Simulation summary

With DFT-r2SCAN, we obtain for Cu$_{4}$CoS$_{4}$ (space group I-42m, tetragonal) a partial DOS of Cu 3d states at E$_{F}$ per eV and Cu atom of 0.054, a partial DOS of Co 3d states at E$_{F}$ per eV and Co atom of 0.41 and a partial DOS of S 3p states at E$_{F}$ per eV and S atom of 0.090. With DFT-r2SCAN, we obtain for KNaGeO$_{3}$ (space group Pna2$_{1}$, orthorhombic) a G-modulus of 26.8 GPa, an E of 68.2 GPa, a Poisson's coefficient ν of 0.27, a mass density of 3.47 g/cm3, a K of 49.6 GPa and a Ranganathan–Ostoja-Starzewski anisotropy index of 0.69. Calculations on KTlBr2 (space group P4/mmm) with r2SCAN shifted to the HSE06 gap+SOC yield a long-wavelength refractive index of 1.98, a high-frequency relative permittivity of 3.91, a refractive index at 589 nm of 2.09, a static electronic birefringence of 0.007, a birefringence at a wavelength of 589 nm of 0.005 and a direct optical absorption onset E$_{onset}$ at 1 μm⁻¹ of 2.70 eV. Calculations on Ca$_{3}$Fe$_{2}$W$_{2}$O$_{12}$ (space group R3m, rhombohedral) with DFT-HSE06 yield a calculated minimum direct band gap of 3.04 eV and a calculated band-gap energy (incl. SOC) of 2.93 eV. With r2SCAN+rVV10, we obtain for Cu2MgSiTe4 (space group I-42m) an electron effective mass m* of 0.39 m₀. Calculations on Y$_{2}$PdSn$_{3}$ (space group Cm, monoclinic) with DFT-r2SCAN yield a partial DOS of Y 4d states at E$_{F}$ per eV and Y atom of 0.92, a partial DOS of Pd 4d states at E$_{F}$ per eV and Pd atom of 0.23, a partial DOS of Sn 5s states at E$_{F}$ per eV and Sn atom of 0.052 and a partial DOS of Sn 5p states at E$_{F}$ per eV and Sn atom of 0.36. Calculations on Sc$_{3}$Hf$_{2}$TaN$_{6}$ (space group C2/m, monoclinic) with DFT-r2SCAN yield a single-crystal elastic constant C11 of 496 GPa, a single-crystal elastic constant C12 of 126 GPa, a single-crystal elastic constant C13 of 143 GPa, a single-crystal elastic constant C22 of 498 GPa, a single-crystal elastic constant C23 of 145 GPa and a single-crystal elastic constant C33 of 477 GPa. With DFT-r2SCAN, we obtain for TaPd$_{3}$Au$_{4}$ (space group C2/m, monoclinic) a calculated band-gap energy (incl. SOC) of 0.00 eV.